Relaxed structures from a DFT study of interstitial H near the interface of amorphous HfO2 on monolayer MoS2

They can include metastable forms and reference structures, such as a clean host or a free molecule. Learned potentials proposed many of the starting structures, and made any amorphous part.

A periodic cell (H9Hf46Mo16O96S32, charge +1), relaxed in HSE06+D3(BJ):
199
Lattice="12.6898 0 0 0 10.9897 0 0 0 19.6023" pbc="T T T"
S 1.188 1.285 1.643
S 4.359 1.293 1.59
S 7.541 1.297 1.575
S 10.728 1.304 1.619
S 2.775 4.03 1.597
S 5.951 4.037 1.566
S 9.15 4.038 1.58
S 12.321 4.034 1.589
S 1.209 6.794 1.567
S 4.357 6.802 1.582
S 7.546 6.802 1.562
S 10.731 6.791 1.56
S 5.952 9.548 1.594
S 2.795 9.554 1.58
S 9.129 9.566 1.613
S 12.315 9.556 1.572
Mo 2.79 0.377 3.144
Mo 5.954 0.386 3.124
Mo 9.12 0.398 3.133
Mo 4.374 3.127 3.121
Mo 7.544 3.134 3.101
Mo 10.729 3.146 3.137
Mo 2.79 5.874 3.113
Mo 5.961 5.877 3.095
Mo 9.132 5.884 3.094
Mo 12.316 5.88 3.105
Mo 1.21 8.622 3.104
Mo 4.372 8.627 3.121
Mo 7.533 8.62 3.112
Mo 10.737 8.619 3.099
Mo 12.302 0.367 3.153
Mo 1.202 3.129 3.155
S 5.967 4.055 4.637
S 9.121 4.066 4.646
S 1.213 6.792 4.646
S 4.384 6.786 4.642
S 7.545 6.79 4.634
S 10.713 6.789 4.628
S 9.133 9.514 4.619
S 12.319 9.505 4.642
S 1.194 1.282 4.683
S 4.378 1.301 4.67
S 7.528 1.317 4.659
S 10.7 1.309 4.671
S 2.807 4.054 4.668
S 12.31 4.078 4.667
S 2.787 9.523 4.663
S 5.959 9.538 4.665
H 9.025 10.147 6.681
H 11.272 7.467 6.965
H 9.024 3.427 7.125
O 2.494 2.079 7.21
O 12.065 2.606 7.327
O 11.907 10.708 7.256
H 6.3 5.457 7.448
O 12.147 7.558 7.352
O 9.163 10.817 7.355
Hf 10.729 1.23 7.536
O 6.729 6.321 7.55
O 1.604 4.806 7.61
O 3.638 6.659 7.648
O 5.336 3.928 7.802
O 4.311 9.851 7.805
O 8.965 2.848 7.899
O 1.909 9.831 7.945
O 5.18 1.134 8.249
Hf 3.102 0.567 8.304
Hf 1.044 2.899 8.318
Hf 3.602 4.769 8.287
O 11.027 5.054 8.32
Hf 12.664 9.335 8.389
O 7.574 9.025 8.472
Hf 6.598 2.632 8.647
Hf 0.116 5.87 8.555
Hf 3.252 8.281 8.606
Hf 5.984 10.26 8.828
O 1.295 7.573 9.047
O 7.504 0.711 9.249
Hf 7.22 7.097 9.236
O 1.068 1.16 9.283
O 10.469 0.749 9.437
O 9.12 6.468 9.418
O 10.72 8.878 9.4
Hf 9.114 10.095 9.397
O 5.312 8.134 9.543
O 2.97 3.247 9.586
O 7.514 4.404 9.553
Hf 9.637 4.449 9.579
O 0.56 4.291 9.87
O 3.725 5.568 10.178
O 3.179 0.217 10.313
O 0.451 9.758 10.342
O 12.238 6.579 10.45
O 5.971 2.575 10.517
O 11.116 3.227 10.575
O 3.074 8.337 10.726
O 8.47 8.57 10.845
O 5.797 10.597 10.766
Hf 10.244 7.386 10.913
O 8.558 2.67 11.045
O 6.504 6.247 11.045
Hf 1.196 0.566 11.167
Hf 4.642 7.029 11.25
Hf 0.903 8 11.159
Hf 10.305 1.606 11.305
O 8.882 10.963 11.31
Hf 7.107 1.092 11.412
O 10.294 5.382 11.355
Hf 2.995 4.016 11.461
Hf 6.876 4.196 11.54
Hf 12.227 4.696 11.611
Hf 4.054 10.229 11.847
O 1.529 5.414 11.976
O 1.823 2.332 12.099
O 11.676 8.291 12.108
O 12.063 0.81 12.167
O 4.93 4.234 12.293
O 5.226 8.626 12.489
O 2.085 10.265 12.466
Hf 8.286 9.335 12.747
O 4.569 0.667 13.037
O 8.237 4.719 13.021
O 9.315 7.434 12.984
O 1.563 7.903 13.017
O 6.888 2.464 13.056
O 3.798 6.537 13.073
O 7.152 10.907 13.166
O 9.859 1.754 13.307
O 12.37 3.645 13.39
O 9.986 9.868 13.496
O 2.828 4.055 13.702
O 12.241 6.201 13.712
Hf 1.835 6.102 13.964
Hf 11.081 8.013 14.024
Hf 11.244 0.388 14.071
Hf 1.358 2.635 14.131
O 6.102 5.986 14.137
Hf 8.557 3.062 14.244
Hf 5.027 7.723 14.306
Hf 5.93 0.936 14.425
Hf 4.703 4.514 14.424
Hf 8.127 6.331 14.397
O 7.223 8.345 14.384
Hf 1.637 9.484 14.358
O 12.3 9.651 14.494
O 1.751 0.573 14.641
O 3.577 9.089 14.824
O 4.838 2.55 15.158
Hf 11.674 4.861 15.208
O 10.114 6.27 15.158
O 12.472 1.756 15.335
O 10.25 3.381 15.432
O 1.021 4.632 15.363
O 3.532 5.961 15.407
O 1.273 7.558 15.366
O 7.576 1.817 15.538
O 7.93 4.591 15.498
O 5.742 10.338 15.642
O 10.228 0.505 15.762
O 10.075 8.74 15.876
O 2.266 2.617 16.098
O 5.277 7.807 16.345
O 5.411 4.645 16.51
O 7.937 7.001 16.497
Hf 7.086 8.927 16.525
O 1.664 9.726 16.604
Hf 1.321 0.74 16.678
O 12.055 6.324 16.73
Hf 3.948 9.554 16.808
Hf 11.04 2.108 16.884
Hf 4.249 2.441 17.091
Hf 10.272 7.155 17.14
O 8.146 10.483 17.149
O 3.411 0.531 17.195
O 12.07 3.776 17.292
Hf 1.378 4.067 17.325
Hf 7.294 5.096 17.319
Hf 0.931 7.745 17.256
Hf 10.353 10.211 17.347
Hf 3.959 6.081 17.395
O 12.131 0.407 17.53
Hf 7.72 1.519 17.504
O 1.811 5.955 17.84
O 3.102 7.986 17.773
O 11.787 8.585 17.819
O 5.799 1.581 17.955
O 3.422 4.083 17.96
O 7.889 3.414 18.064
O 5.688 9.455 18.107
O 9.715 1.254 18.151
O 9.258 5.666 18.211
O 1.379 2.171 18.321
O 9.236 8.573 18.347
O 5.782 6.109 18.524
H 5.869 10.3 18.533
H 9.629 4.918 18.684
H 0.956 1.924 19.148
H 5.971 6.828 19.129
H 9.179 8.515 19.302

A periodic cell (H9Hf46Mo16O96S32, charge +1), relaxed in HSE06+D3(BJ):
199
Lattice="12.6898 0 0 0 10.9897 0 0 0 19.6023" pbc="T T T"
S 7.657 1.433 1.528
S 6.071 4.172 1.542
S 9.271 4.163 1.541
S 12.445 4.165 1.544
S 1.34 6.918 1.531
S 7.659 6.922 1.518
S 10.854 6.908 1.505
S 2.927 9.688 1.539
S 9.264 9.699 1.522
S 12.456 9.686 1.509
S 1.334 1.431 1.556
S 4.485 1.436 1.555
S 10.857 1.442 1.56
S 2.909 4.17 1.573
S 4.479 6.939 1.564
S 6.072 9.689 1.556
Mo 9.254 6.012 3.048
Mo 10.862 8.751 3.025
Mo 2.909 0.516 3.098
Mo 6.08 0.522 3.085
Mo 9.249 0.524 3.065
Mo 12.437 0.505 3.083
Mo 1.326 3.257 3.105
Mo 4.5 3.262 3.097
Mo 7.669 3.266 3.065
Mo 10.853 3.272 3.092
Mo 2.913 6.009 3.092
Mo 6.083 6.012 3.07
Mo 12.439 6.008 3.062
Mo 1.338 8.753 3.056
Mo 4.499 8.765 3.09
Mo 7.667 8.755 3.051
S 9.27 9.646 4.549
S 1.31 1.413 4.626
S 4.499 1.43 4.635
S 7.666 1.441 4.611
S 10.826 1.421 4.615
S 2.922 4.181 4.64
S 6.096 4.188 4.611
S 9.25 4.195 4.607
S 12.432 4.2 4.624
S 1.327 6.93 4.611
S 4.508 6.927 4.621
S 7.676 6.933 4.591
S 10.834 6.93 4.568
S 12.44 9.642 4.575
S 2.905 9.664 4.622
S 6.099 9.671 4.62
H 9.041 10.118 6.678
H 11.285 7.433 6.923
H 9.019 3.396 7.141
O 2.477 2.027 7.216
O 12.05 2.57 7.333
O 11.874 10.66 7.261
H 6.297 5.42 7.44
O 12.142 7.517 7.351
O 9.139 10.789 7.357
Hf 10.713 1.196 7.551
O 1.582 4.764 7.612
O 6.724 6.282 7.555
O 3.621 6.619 7.635
O 5.32 3.88 7.802
O 4.289 9.8 7.824
O 8.954 2.807 7.905
O 1.886 9.78 7.956
Hf 3.079 0.516 8.312
O 5.159 1.085 8.258
Hf 1.031 2.855 8.322
Hf 3.585 4.731 8.272
O 11.002 5.007 8.339
Hf 12.64 9.291 8.393
O 7.552 8.982 8.486
Hf 0.09 5.824 8.559
Hf 3.23 8.227 8.619
Hf 6.573 2.582 8.657
Hf 5.964 10.216 8.841
O 1.272 7.522 9.06
O 7.487 0.665 9.261
O 1.039 1.116 9.29
Hf 7.193 7.055 9.25
O 9.088 6.416 9.439
O 10.694 8.834 9.409
Hf 9.094 10.055 9.406
O 10.454 0.713 9.451
O 2.954 3.205 9.575
O 7.49 4.346 9.569
Hf 9.612 4.397 9.599
O 5.284 8.079 9.562
O 0.549 4.253 9.881
O 3.692 5.536 10.166
O 3.151 0.178 10.324
O 0.421 9.71 10.353
O 5.949 2.52 10.53
O 12.197 6.542 10.451
O 11.098 3.179 10.595
O 3.045 8.288 10.744
O 5.775 10.557 10.777
Hf 10.211 7.341 10.928
O 8.443 8.53 10.855
O 8.546 2.618 11.067
O 6.477 6.197 11.064
Hf 1.165 0.517 11.175
Hf 0.87 7.949 11.167
Hf 10.294 1.555 11.335
Hf 4.61 6.974 11.272
O 8.873 10.913 11.325
Hf 7.094 1.043 11.431
Hf 2.946 3.984 11.438
O 10.263 5.335 11.371
Hf 6.845 4.139 11.55
Hf 12.197 4.665 11.62
Hf 4.03 10.187 11.853
O 1.503 5.396 11.969
O 1.773 2.302 12.09
O 11.636 8.251 12.136
O 12.05 0.75 12.213
O 4.884 4.211 12.285
O 5.201 8.585 12.486
O 2.062 10.232 12.481
Hf 8.271 9.285 12.764
O 8.196 4.659 13.034
O 9.283 7.388 12.992
O 1.521 7.876 13.025
O 4.549 0.603 13.061
O 6.862 2.407 13.065
O 3.762 6.518 13.117
O 7.135 10.856 13.184
O 9.823 1.658 13.338
O 12.297 3.575 13.383
O 9.966 9.817 13.545
O 12.201 6.15 13.647
O 2.781 4.016 13.679
Hf 1.802 6.071 13.972
Hf 11.064 7.927 14.049
Hf 11.209 0.32 14.117
Hf 1.318 2.61 14.116
O 6.027 5.939 14.181
Hf 8.537 3 14.279
Hf 5.018 7.722 14.32
Hf 5.913 0.881 14.449
Hf 4.645 4.458 14.413
Hf 8.055 6.267 14.379
O 7.178 8.295 14.377
Hf 1.621 9.445 14.369
O 1.731 0.553 14.642
O 12.269 9.557 14.568
O 3.571 9.103 14.842
O 4.817 2.508 15.127
O 9.998 6.165 15.126
Hf 11.578 4.796 15.151
O 0.943 4.571 15.318
O 12.477 1.712 15.393
O 1.388 7.541 15.372
O 10.213 3.251 15.466
O 7.825 4.509 15.509
O 3.462 5.843 15.451
O 7.562 1.763 15.561
O 5.74 10.301 15.688
O 10.348 0.449 15.883
O 9.807 8.715 15.905
O 2.292 2.619 16.092
O 5.257 7.8 16.349
O 11.973 6.599 16.375
O 7.84 6.9 16.454
O 5.286 4.497 16.597
Hf 7.095 8.873 16.569
O 1.63 9.713 16.634
Hf 1.394 0.763 16.664
Hf 3.936 9.516 16.838
Hf 11.22 2.141 17.01
Hf 4.271 2.522 17.088
O 11.84 4.112 17.147
Hf 10.14 7.102 17.096
O 3.384 0.551 17.247
Hf 0.815 7.748 17.214
O 8.067 10.531 17.224
Hf 1.235 4.008 17.28
Hf 7.198 5.066 17.321
Hf 3.804 6.019 17.427
Hf 10.135 10.146 17.388
Hf 7.732 1.575 17.539
O 12.099 0.109 17.673
O 1.611 5.953 17.815
O 3.058 7.935 17.772
O 5.793 1.62 17.941
O 11.536 8.492 17.91
O 0.556 2.209 17.966
O 3.237 4.04 18.032
O 5.672 9.38 18.142
O 9.754 1.295 18.165
O 7.841 3.448 18.151
O 9.157 5.665 18.232
O 8.872 8.462 18.251
O 5.662 6.088 18.5
H 12.334 0.186 18.604
H 5.886 10.197 18.603
H 9.513 4.893 18.677
H 5.827 6.865 19.04
H 8.709 8.283 19.178

A periodic cell (H9Hf46Mo16O96S32, net moment 1 μB), relaxed in HSE06+D3(BJ):
199
Lattice="12.6898 0 0 0 10.9897 0 0 0 19.6023" pbc="T T T"
H 11.906 1.766 0.401
S 11.052 1.339 1.395
S 9.315 4.022 1.525
S 12.542 4.041 1.539
S 7.71 6.778 1.546
S 10.921 6.764 1.514
S 12.525 9.511 1.52
S 1.44 1.279 1.568
S 4.555 1.28 1.589
S 7.714 1.265 1.565
S 2.986 4.023 1.595
S 6.124 4.025 1.561
S 1.418 6.773 1.556
S 4.542 6.791 1.604
S 3.002 9.532 1.573
S 6.138 9.525 1.604
S 9.31 9.539 1.585
Mo 10.933 3.128 3.041
Mo 10.934 8.595 3.048
Mo 2.979 0.363 3.129
Mo 6.133 0.368 3.129
Mo 12.519 0.355 3.058
Mo 1.399 3.107 3.116
Mo 4.564 3.109 3.127
Mo 7.732 3.115 3.068
Mo 2.977 5.856 3.123
Mo 6.146 5.855 3.101
Mo 9.319 5.856 3.051
Mo 12.508 5.861 3.071
Mo 1.403 8.604 3.083
Mo 4.561 8.609 3.136
Mo 7.725 8.585 3.107
Mo 9.252 0.342 3.156
S 1.359 1.261 4.636
S 10.89 1.283 4.57
S 6.17 4.029 4.633
S 9.335 4.03 4.586
S 12.484 4.04 4.612
S 1.382 6.778 4.635
S 7.75 6.751 4.623
S 10.901 6.766 4.58
S 9.338 9.461 4.612
S 12.502 9.51 4.586
S 4.553 1.282 4.673
S 7.701 1.312 4.662
S 2.98 4.027 4.667
S 4.572 6.765 4.658
S 2.96 9.511 4.658
S 6.158 9.516 4.669
H 9.039 10.126 6.671
H 11.252 7.47 6.939
H 8.992 3.431 7.129
O 2.451 2.07 7.22
O 11.866 10.69 7.246
O 12.026 2.604 7.338
O 12.117 7.555 7.349
O 9.122 10.811 7.339
H 6.263 5.472 7.443
Hf 10.697 1.219 7.527
O 1.561 4.801 7.611
O 6.686 6.337 7.554
O 3.595 6.661 7.644
O 5.291 3.925 7.8
O 4.269 9.842 7.821
O 8.921 2.848 7.898
O 1.868 9.822 7.954
Hf 3.057 0.558 8.314
O 5.134 1.132 8.256
Hf 1.006 2.895 8.33
Hf 3.559 4.771 8.285
O 10.977 5.049 8.331
Hf 12.623 9.326 8.396
O 7.525 9.022 8.482
Hf 0.066 5.863 8.559
Hf 3.212 8.271 8.626
Hf 6.553 2.632 8.654
Hf 5.942 10.261 8.84
O 1.251 7.563 9.054
O 7.463 0.71 9.241
O 1.021 1.156 9.295
Hf 7.168 7.094 9.256
O 10.434 0.749 9.426
O 9.068 6.464 9.43
O 10.673 8.878 9.398
Hf 9.07 10.095 9.395
O 2.927 3.249 9.585
O 7.457 4.412 9.56
Hf 9.584 4.441 9.595
O 5.261 8.125 9.567
O 0.521 4.295 9.877
O 3.682 5.574 10.175
O 3.134 0.212 10.318
O 0.408 9.75 10.35
O 12.175 6.583 10.445
O 5.923 2.572 10.521
O 11.075 3.229 10.579
O 3.023 8.325 10.746
O 8.423 8.575 10.847
O 5.759 10.606 10.773
Hf 10.189 7.386 10.928
O 8.523 2.673 11.024
O 6.456 6.251 11.072
Hf 1.143 0.559 11.185
Hf 0.845 7.987 11.17
Hf 10.276 1.601 11.31
Hf 4.585 7.017 11.287
O 8.846 10.963 11.304
Hf 7.075 1.097 11.423
O 10.237 5.379 11.366
Hf 2.935 4.021 11.459
Hf 6.823 4.191 11.553
Hf 12.176 4.707 11.623
Hf 4.012 10.235 11.856
O 1.49 5.436 11.964
O 1.776 2.331 12.098
O 11.616 8.298 12.116
O 12.02 0.803 12.186
O 4.872 4.267 12.295
O 5.188 8.636 12.487
O 2.047 10.278 12.482
Hf 8.247 9.337 12.757
O 4.531 0.666 13.042
O 6.844 2.464 13.042
O 8.17 4.719 13.034
O 9.261 7.438 12.986
O 1.5 7.916 13.021
O 3.747 6.571 13.131
O 7.115 10.913 13.174
O 9.793 1.733 13.291
O 12.301 3.625 13.362
O 9.941 9.87 13.512
O 2.772 4.059 13.687
O 12.184 6.197 13.651
Hf 1.773 6.108 13.978
Hf 11.043 7.988 14.045
Hf 11.169 0.395 14.118
Hf 1.309 2.635 14.137
O 6.013 5.999 14.197
Hf 8.525 3.061 14.274
Hf 5.007 7.782 14.33
Hf 5.89 0.937 14.44
Hf 4.629 4.514 14.442
Hf 8.047 6.332 14.396
O 7.17 8.359 14.386
Hf 1.591 9.487 14.376
O 12.245 9.632 14.523
O 1.693 0.572 14.668
O 3.544 9.136 14.836
O 4.774 2.544 15.136
O 9.995 6.228 15.129
Hf 11.563 4.832 15.162
O 12.435 1.791 15.332
O 0.929 4.599 15.319
O 10.184 3.321 15.435
O 1.335 7.574 15.365
O 7.515 1.839 15.537
O 7.813 4.58 15.51
O 3.43 5.882 15.465
O 5.698 10.353 15.664
O 10.177 0.577 15.794
O 9.949 8.752 15.867
O 2.237 2.623 16.113
O 11.981 6.565 16.436
O 5.232 7.858 16.358
O 7.842 6.99 16.476
O 5.275 4.554 16.591
Hf 7.052 8.952 16.581
O 1.631 9.712 16.636
Hf 1.265 0.753 16.709
Hf 3.879 9.548 16.843
Hf 11.205 2.129 16.996
Hf 4.217 2.491 17.093
O 11.822 4.111 17.142
Hf 10.172 7.16 17.11
Hf 0.818 7.761 17.236
O 8.073 10.571 17.159
O 3.322 0.568 17.297
Hf 1.206 4.02 17.289
Hf 7.195 5.117 17.324
Hf 10.254 10.225 17.331
O 12.057 0.17 17.406
Hf 3.79 6.02 17.439
Hf 7.732 1.597 17.505
O 1.622 5.955 17.84
O 3.048 7.948 17.791
O 5.787 1.614 17.914
O 11.615 8.505 17.92
O 0.521 2.248 18.02
O 3.233 4.034 18.035
O 7.807 3.479 18.134
O 5.632 9.5 18.139
O 9.741 1.333 18.177
O 9.164 5.697 18.214
O 8.984 8.566 18.253
O 5.657 6.122 18.508
H 5.813 10.371 18.512
H 9.533 4.915 18.63
H 5.816 6.888 19.064
H 8.899 8.493 19.206

A periodic cell (H9Hf46Mo16O96S32, charge -1), relaxed in HSE06+D3(BJ):
199
Lattice="12.6898 0 0 0 10.9897 0 0 0 19.6023" pbc="T T T"
H 11.937 1.838 0.454
S 10.98 1.317 1.316
S 9.186 3.955 1.542
S 12.411 3.992 1.537
S 1.282 6.733 1.546
S 10.79 6.722 1.529
S 12.378 9.468 1.532
S 1.312 1.231 1.565
S 4.441 1.228 1.583
S 7.633 1.196 1.598
S 2.86 3.973 1.576
S 6.011 3.964 1.56
S 4.421 6.743 1.584
S 7.604 6.732 1.551
S 2.873 9.49 1.565
S 6.024 9.479 1.613
S 9.186 9.534 1.627
Mo 10.817 3.043 3.034
Mo 2.857 0.316 3.123
Mo 6.008 0.319 3.14
Mo 12.376 0.328 3.05
Mo 7.593 3.05 3.092
Mo 1.279 3.064 3.104
Mo 4.435 3.062 3.115
Mo 2.851 5.808 3.101
Mo 6.022 5.803 3.088
Mo 9.2 5.799 3.063
Mo 12.381 5.816 3.073
Mo 7.599 8.532 3.123
Mo 10.794 8.544 3.072
Mo 1.276 8.562 3.077
Mo 4.434 8.562 3.125
Mo 9.121 0.297 3.254
S 1.235 1.22 4.626
S 10.778 1.241 4.609
S 6.03 3.985 4.63
S 9.211 3.965 4.593
S 12.361 3.986 4.601
S 1.264 6.732 4.621
S 4.443 6.714 4.636
S 7.619 6.687 4.622
S 10.779 6.708 4.596
S 9.203 9.388 4.65
S 2.835 9.464 4.648
S 12.375 9.469 4.584
S 4.421 1.237 4.667
S 7.543 1.272 4.702
S 2.855 3.987 4.65
S 6.021 9.46 4.672
H 9.027 10.138 6.655
H 11.342 7.48 6.856
H 8.986 3.433 7.106
O 2.481 2.084 7.224
O 12.166 7.566 7.344
O 11.926 10.718 7.263
O 9.169 10.798 7.341
O 12.047 2.626 7.37
H 6.287 5.484 7.444
Hf 10.73 1.228 7.486
O 1.597 4.814 7.617
O 6.698 6.351 7.576
O 3.63 6.674 7.658
O 5.326 3.939 7.809
O 4.305 9.855 7.823
O 8.928 2.873 7.895
O 1.906 9.834 7.966
Hf 3.094 0.572 8.307
O 5.17 1.147 8.257
Hf 1.039 2.907 8.331
Hf 3.594 4.784 8.285
O 11.015 5.065 8.334
Hf 12.661 9.336 8.393
O 7.557 9.034 8.485
Hf 6.595 2.647 8.645
Hf 0.102 5.878 8.552
Hf 3.249 8.287 8.63
Hf 5.978 10.277 8.836
O 1.289 7.572 9.06
O 7.499 0.722 9.236
O 1.068 1.171 9.3
Hf 7.204 7.11 9.262
O 10.452 0.772 9.404
O 9.104 6.477 9.427
O 10.715 8.891 9.401
Hf 9.11 10.109 9.383
O 2.968 3.265 9.589
O 7.489 4.433 9.564
Hf 9.617 4.452 9.586
O 5.296 8.142 9.575
O 0.564 4.311 9.881
O 3.72 5.59 10.178
O 3.178 0.224 10.315
O 12.208 6.596 10.441
O 0.449 9.761 10.35
O 5.966 2.586 10.518
O 11.113 3.246 10.574
O 3.06 8.339 10.751
O 8.461 8.586 10.846
O 5.8 10.62 10.772
Hf 10.226 7.398 10.924
O 8.564 2.687 11.012
O 6.495 6.269 11.08
Hf 1.186 0.57 11.182
Hf 0.881 7.997 11.169
Hf 10.316 1.611 11.289
Hf 4.623 7.032 11.289
O 8.885 10.975 11.297
Hf 7.117 1.111 11.415
O 10.271 5.392 11.363
Hf 2.971 4.042 11.457
Hf 6.861 4.204 11.551
Hf 12.211 4.723 11.616
Hf 4.053 10.249 11.852
O 1.525 5.461 11.963
O 1.818 2.345 12.095
O 11.653 8.309 12.113
O 12.059 0.819 12.17
O 4.91 4.283 12.293
O 5.231 8.653 12.486
O 2.091 10.293 12.481
Hf 8.286 9.351 12.753
O 4.572 0.68 13.04
O 6.889 2.478 13.035
O 8.21 4.735 13.032
O 9.301 7.452 12.985
O 1.539 7.934 13.02
O 3.787 6.589 13.135
O 7.156 10.928 13.168
O 9.834 1.752 13.276
O 12.343 3.645 13.355
O 9.98 9.886 13.505
O 2.809 4.082 13.681
O 12.223 6.219 13.657
Hf 1.81 6.127 13.978
Hf 11.08 8.007 14.045
Hf 11.209 0.416 14.105
Hf 1.349 2.654 14.129
O 6.055 6.018 14.193
Hf 8.569 3.076 14.27
Hf 5.052 7.803 14.331
Hf 5.933 0.952 14.436
Hf 4.667 4.538 14.442
Hf 8.09 6.348 14.398
O 7.213 8.372 14.385
Hf 1.63 9.504 14.373
O 12.286 9.653 14.508
O 1.735 0.589 14.657
O 3.581 9.147 14.833
O 4.82 2.564 15.124
O 10.038 6.248 15.131
Hf 11.603 4.851 15.167
O 12.476 1.809 15.316
O 0.97 4.618 15.313
O 10.228 3.337 15.426
O 1.363 7.592 15.364
O 7.559 1.853 15.531
O 7.856 4.597 15.506
O 3.465 5.901 15.466
O 5.736 10.359 15.647
O 10.221 0.589 15.778
O 10.003 8.765 15.861
O 2.287 2.645 16.091
O 5.269 7.87 16.36
O 12.022 6.57 16.454
O 7.887 7.01 16.478
O 5.318 4.577 16.573
Hf 7.088 8.965 16.589
O 1.671 9.729 16.628
Hf 1.311 0.773 16.697
Hf 3.918 9.566 16.84
Hf 11.255 2.143 16.994
Hf 4.26 2.51 17.082
O 11.87 4.121 17.136
Hf 10.217 7.181 17.12
O 8.114 10.582 17.137
Hf 0.861 7.777 17.241
O 3.364 0.586 17.278
Hf 1.256 4.037 17.28
Hf 7.24 5.132 17.326
Hf 10.299 10.245 17.323
O 12.102 0.189 17.388
Hf 3.834 6.042 17.444
Hf 7.77 1.608 17.503
O 1.672 5.971 17.834
O 3.085 7.968 17.783
O 5.821 1.621 17.894
O 11.665 8.529 17.908
O 0.582 2.262 17.988
O 3.28 4.051 18.022
O 9.775 1.348 18.143
O 7.838 3.488 18.121
O 5.667 9.53 18.127
O 9.204 5.704 18.202
O 9.044 8.595 18.259
O 5.699 6.112 18.504
H 5.841 10.395 18.517
H 9.564 4.953 18.68
H 5.859 6.759 19.194
H 8.97 8.587 19.22
